Simulation summary

Crystal & Symmetry & System & Functional & Remark & Result \\
\hline
gaseous NtBu & - & name: tert-butylnitrene & ωB97M-V//ωB97X-D3(BJ) & not checked against measurements & ionisation energy (vertical) 10.02 eV; adiabatic IE with rearrangement upon ionization 6.00 eV; EA_vert 0.09 eV; negative-ion vertical detachment energy 0.33 eV \\
H-terminated Ge(111) (one H per surface Ge atom) & - & etch step (*Ge)SiHF2 + HF(g) → *GeH + SiHF3(g) (HF breaking the last Si-Ge back bond), periodic slab with a lateral area of 1.25 nm² & RPBE//r2SCAN+rVV10 & r2SCAN+rVV10 missed its lab check on barriers & activation energy Ea with respect to the adsorbed reactant state 1.41 eV; E(TS) − E(separated reactants) 1.40 eV; reverse activation energy relative to the adsorbed products 2.58 eV \\
alpha-quartz silica & #154 & complex of a Zr-on-Si substitution and a B-on-Si substitution, charge -1, atom: O with 1 B at 1.46 Å and 1 Zr at 1.89 Å, 1.5 Å from the defect & PBEsol ΔSCF on r2SCAN geometries & such values missed their lab check & O 1s binding energy shift with respect to the pristine bulk -2.89 eV \\
(OH + H)/Si(100)-(2×1) at one pair per dimer with all OH along the same edge of the row & - & reaction O-H* + AlMe3 → O-AlMe2* + CH4 (first ligand exchange), periodic cell with a 1.18 nm² cross section & HSE06-D3(BJ)//r2SCAN+rVV10 & not checked against measurements & reactant Ead (negative for exothermic adsorption) -1.31 eV; net energy change from isolated reactants to isolated products -2.36 eV; ΔE_rxn (separated reactants → separated products, best site found) -2.51 eV; energy of reaction with all products still adsorbed, relative to the isolated reactants -2.54 eV; energy change on desorption of the product molecule (adsorbed → gas) 0.18 eV \\
bare Ru(0001) & - & reaction Hf(OtBu)4 → C16H35HfO4* + H* (by C-H scission; Hf(OtBu)4 = tetrakis(tert-butoxo)hafnium) at a full inhibitor layer of (dimethylamino)trimethylsilane (bound by SiMe3(NMe2) → SiC5H14N* + ½ H2; 1.9 per nm²), less one molecule per cell,, 1.57 nm² cell & optB88-vdW//r2SCAN+rVV10 & not checked against measurements; an unconfirmed saddle; the inhibitors move aside, over an unknown barrier & apparent barrier (transition state vs. separated reactants) -0.74 eV; reaction barrier from the adsorbed state 0.76 eV; ETS(inhibited) − ETS(uninhibited), each at its best site 0.97 eV \\
wurtzite aluminum nitride & - & Ge-on-Al substitution, defects of charge +1 at 1×10²⁰ cm⁻³, 300 K, single-mode relaxation time approximation, no scattering by free electrons or holes & r2SCAN + T-matrix and Boltzmann transport & this method missed its lab check on dopants that give free carriers; the defect's scattering is probably a little low & frequency up to which the spectral thermal conductivity integrates to 50% of κ_lat 3.6 THz; phonon mean free path at 50% cumulative thermal conductivity 400 nm \\
ZnF₂(110) & - & reaction Zn* + F* + H2(g) → ZnH* + HF(g) at a top Zn atom (originally bonded to 5 F), lateral cell area of 1.65 nm² & HSE06-D3(BJ)//r2SCAN+rVV10 & not checked against measurements; a state may be metastable & ligand-uptake reaction energy 1.15 eV \\
gaseous TaH2 & - & name: tantalum dihydride & B2GP-PLYP-D3(BJ)//ωB97X-D3(BJ) & not checked against measurements; a ground state's spin is unsure & ionisation energy (vertical) 7.40 eV; adiabatic IP 7.30 eV \\